DFT results

Within r2SCAN+rVV10//rev-vdW-DF2, adsorbed CH₂CHCCH on the Si-terminated (011) facet of PtSi (axes chosen so that b < a < c) (remark: the same calculation in rev-vdW-DF2 missed its lab check on binding energies) is found to have a Gibbs adsorption energy within the harmonic approximation at 200 °C and 10 Pa of -1.88 eV, a Gibbs adsorption energy within the harmonic approximation at 300 °C and 10 Pa of -1.59 eV and a Gibbs adsorption energy within the harmonic approximation at 400 °C and 10 Pa of -1.30 eV.
Within HISS, V_Ge near the interface of a pseudomorphic Si₀.₇₅Ge₀.₂₅ epilayer on Si(001) (7.6 Å into Si₀.₇₅Ge₀.₂₅ from interface 1, local environment 2 Ge + 2 Si) (remark: one site in one model; a nearby site is lower; a lower state of another sort isn't counted; the same calculation in HSE06 missed its lab check) is found to have a trap energy E_T − E_V for the -1/-2 transition, with respect to the Si₀.₇₅Ge₀.₂₅ valence band of 0.88 eV.
Within r2SCAN, an O atom (bonded to 1 In, 1 Ga and 1 Zn; 3.01 Å from the defect) at interstitial H (charge +1; as a hydroxyl; nearest metals Zn at 2.5 Å, Zn at 2.5 Å, In at 2.5 Å, Ga at 2.8 Å and Ga at 2.8 Å) in amorphous oxide with a metal composition of In:Ga:Zn = 4:2:3 (remark: not checked against measurements; a learned potential made the glass; without the cell's charged background, about 0.2 eV higher per unit of positive charge; with the core hole its sign may differ) is found to have a ΔE_B(O 1s, initial state) with respect to the pristine-film O average of 0.12 eV and an O 1s binding energy shift in the initial-state approximation, relative to the same atom without the defect of 0.21 eV.
Within r2SCAN, the I3 (T2) stacking fault on (0001) in CdS [No. 186] is found to have an expansion normal to the fault plane of 0.011 Å and a potential energy offset for electrons across the fault, cation-face side minus anion-face side of -0.079 eV.
Within r2SCAN+rVV10, Ba-substituted perovskite SrTiO₃ (3 Ba on Sr sites per 4 formula units) (lowest arrangement found, (001) film clamped to the lattice of LaNiO3, space group P4mm) (remark: not checked against measurements; for one orientation of the dopants) is found to have a proportion of the valence band edge derived from oxygen states of 0.99 and a Ti weight at the conduction band minimum (CBM) of 0.96.
Within r2SCAN, interfacial Bi in the Cu(111)/Ta-TaN(0001) coincidence interface (Ta-terminated TaN, WC structure type) (substituting on the most open Cu site, one solute atom per 0.66 nm², matched at 4:3 surface cells, rotated by 30°, TaN strained by -0.6% and -0.6%) (remark: not checked against measurements; an idealized interface, with no sites tried inside the TaN) is found to have an energy of the segregated solute minus that of the solute on a substitutional site in bulk Cu of -0.12 eV.
Within r2SCAN+rVV10, layered hexagonal (held flat) GaN with Li on 4.17% of the cation sites and Zr on 8.33% of the cation sites (stress-free, one quasi-random Ga42Zr4Li2N48 cell) (remark: not checked against measurements) is found to have an energy relative to the wurtzite phase of 364.3 meV per formula unit.
Within harmonic transition-state theory on RPBE//rev-vdW-DF2, the decomposition of surface-bound RuH(PF₃) to surface-bound Ru(PF₃) and hydrogen adatom on Ru(0001) (remark: a bond is so stretched that an adsorbate may be little more than its pieces; a ligand is bound by another atom than usual) is found to have a decadic logarithm of the forward rate coefficient in s⁻¹ at 200 °C of 11.0, a decadic logarithm of the forward rate coefficient in s⁻¹ at 300 °C of 11.4, a decadic logarithm of the forward rate coefficient in s⁻¹ at 400 °C of 11.6 and a 300 °C reverse rate constant per site at unit coverages, log10(k/s⁻¹) of 10.1.
Within r2SCAN+rVV10, HfCp(NMe2)3 adsorbed on bare Co(0001) (molecularly adsorbed at 0.68 per nm²) is found to have a d_min(N_ads-Co_surf) of 2.13 Å, a maximum adsorption-induced Hf–N bond length change of 0.109 Å, a maximum adsorption-induced Hf–C bond length change of 0.061 Å and a maximum adsorption-induced C–N bond length change of 0.021 Å.
A phosphorus interstitial (Pᵢ) in BN [No. 216] (q = +3, defect density 1×10²⁰ cm⁻³, without phonon-carrier scattering) was studied in PBEsol (partly with r2SCAN force constants) + T-matrix and Boltzmann transport (remark: the same calculation in r2SCAN missed its lab check on dopants that give free carriers; the defect's scattering is probably a little low; from a small supercell, whose images affect the defect strongly), where its lattice thermal conductivity at 300 K with defect scattering from force-constant changes only (defect mass neglected) equals 340 W/mK.
free-standing monolayer 1H-MoS₂ with a 21.8°, S-S-bonded 5-7 tilt boundary and one adsorbed V atom (at its final position after adsorption) was studied in r2SCAN+rVV10, where its Bader partial charge of vanadium equals 1.22 e, its Hirshfeld spin population of V, N↑ − N↓ equals 2.04 μB, its net spin magnetization equals 5 μB, its shortest V-S distance equals 2.25 Å and its shortest V-Mo distance equals 2.74 Å.
Within ωB97X-D3(BJ), the metathesis reaction MoCl₄ + AlH₃ → MoHCl₃ + AlH₂Cl in the gas phase is found to have a R_Mo–Cl (reacting bond in reactant 1) of 2.22 Å, a Mayer bond order of the reacting Mo-Cl bond in the first reactant of 1.12, a Hirshfeld atomic charge on molybdenum in reactant 1 of 0.61 e, a length of the aluminum–hydrogen bond that reacts in the second reactant of 1.59 Å, a Mayer bond index for the Al-H bond that reacts in the second reactant of 0.95 and a Hirshfeld partial charge on the Al atom of the second reactant of 0.49 e.
The reaction Hf(DME)* + 4 Cl* → Hf vacancy + HfCl4(DME)(g) (DME = 1,2-dimethoxyethane) at a top Hf atom (originally bonded to 4 O and 3 Cl) on chlorinated m-HfO₂(1̄11) with 9.2 Cl/nm² (periodic surface cell, 1.31 nm² in area) was studied in HSE06-D3(BJ)//r2SCAN+rVV10 (remark: not checked against measurements; includes the strain of a crowded layer; may include a rearrangement of the surface), where its energy to desorb the etch product equals 1.78 eV.
MoOF₃_ads on molybdenum (110) was studied in rev-vdW-DF2, where its d_min(Mo_ads-Mo_surf) equals 2.53 Å, its d_min(F–Mo), adsorbate F to surface Mo equals 2.16 Å, its d_min(O–Mo), adsorbate O to surface Mo equals 1.97 Å, its maximum Mo–F bond distance in the adsorbate equals 2.04 Å and its Mo-O bond length of the adsorbed species equals 1.85 Å.
Within a mean-field microkinetic model on optB88-vdW//rev-vdW-DF2 (worse than guessing on published processes), thermal ALD of Ir on Ir(111) from IrF6, then SiH4 (doses: 10 Pa for 2 s then 100 Pa for 10 s, with 5 s purges) (remark: this model missed its lab check; some by-products' volatility is assumed) is found to have a lower bound of the atomic layer deposition temperature window, scanned over 50–400 °C of 325 °C and an atomic layer deposition window, upper temperature (scanned 50–400 °C) of 400 °C.
Within optB88-vdW//rev-vdW-DF2, WBr* → W* + Br* on Si-terminated tetragonal WSi₂(112) (remark: this method puts whole depositions too far uphill) is found to have an energy change of the surface reaction, each species adsorbed on its own of 0.98 eV.
Within HSE06, free-standing 2H-MoS₂ monolayer with Cu at the S site (remark: such sites, shapes and spins missed their lab check) is found to have a net spin magnetic moment (q = -1) of 2 μB, a shortest Cu–Mo bond length, charge state -1 of 2.62 Å and a Bader net charge on copper in charge state -1 of 0.13 e.
Within ωB97X-D3(BJ), gaseous BCl3(NCMe)⁺ (doublet, cation of: (acetonitrile)trichloroboron) is found to have a min. B-Cl distance (centre to ligand) of 1.745 Å, a largest B–Cl separation between centre and ligand of 1.870 Å, a d(B–N) of 1.538 Å, a minimum bond angle θ(Cl–B–Cl) of 85 deg, a maximum Cl-B-Cl angle of 119 deg and a smallest Cl–B–N bond angle of 109 deg.
the second transition state in the aqueous cleavage of the Si-N bond of Si(NH2)2F-NH2 (a cluster model of silicon nitride) by HF with H3O⁺ (3 further explicit waters, etchant at 1 mol/L, its parts already together, associative path; at this point: Si-O forms) was studied in ωB97M-V/SMD//B3LYP-D4, where its bond order (Wiberg) of the Si–N linkage to the departing fragment equals 0.49, its IAO net charge q(Si) of the central atom equals 1.88 e, its partial charge on the leaving nitrogen from intrinsic atomic orbital analysis equals -0.77 e and its Wiberg index of the developing Si···O bond equals 0.13.
Within PBEsol ΔSCF on r2SCAN geometries, the phosphorus–fluorine complex (P_N–Fᵢ) in GaN (charge +1, atom: P with 1 F at 1.68 Å and 3 Ga at 2.20 to 2.22 Å, part of the defect) (remark: such values missed their lab check, which had only other elements) is found to have a P 2p core-level binding energy shift relative to substitutional P on the Ga site in charge state +2 of -3.48 eV.
the gas-phase dissociation InH2(PH3)⁻ → InH2⁻ + PH3 was studied in ωB97M-V//ωB97X-D3(BJ) (remark: not checked against measurements), where its dissociation energy D_0 equals 0.16 eV.
An O atom (bonded to 2 Si at 1.65 to 1.66 Å with an angle of 148°; 3.7 Å from the defect's centre; 0.2 Å into the Si0.75Ge0.25 from the interface) at interstitial H (charge -1; 3.4 Å into the Si0.75Ge0.25 from the interface) in a stack of SiO₂/Si₀.₇₅Ge₀.₂₅(001) stack with the Si₀.₇₅Ge₀.₂₅ coherently strained to silicon was studied in HSE06 ΔSCF (remark: atoms' shifts narrowly missed their lab check; one small model of the interface; the alloy is an ordered stand-in), where its O 1s BE shift vs. the same atom without the defect equals -0.36 eV.
The etch step (*Ge)2(*SiH)SiF + HF(g) + H2O(g) → (*Ge)2SiF2 + *SiH2 + H2O(g) (HF breaking the Si-Si dimer bond, with H2O as the proton's relay; Ge in place of two of the site's Si neighbours) on Si(100)(2×1)-H, one H atop each dimer atom (periodic surface cell, 1.18 nm² in area) was studied in r2SCAN+rVV10 (remark: this method missed its lab check on barriers), where its forward activation barrier starting from the adsorbed reactant equals 1.02 eV, its transition-state energy relative to the separated reactants equals 0.19 eV and its reverse reaction barrier with the products still adsorbed equals 2.02 eV.
Within LAK on r2SCAN geometries, a Zn atom (bonded to 4 O and 1 H; to 4 O without the defect; 2.00 Å from the defect) at an O vacancy holding one H (charge +1; as H on metal; the missing O was bonded to 1 Ga and 2 Zn; nearest metals Ga at 1.5 Å, Zn at 2.0 Å, Zn at 2.6 Å, Ga at 2.9 Å and Ga at 2.9 Å) in amorphous InGaZnO4 (cooled at 3 K/ps) (remark: such values missed their lab check; a learned potential made the glass; includes a lasting rearrangement of the glass) is found to have a ⁶⁷Zn NMR quadrupolar coupling parameter C_Q of -17.4 MHz.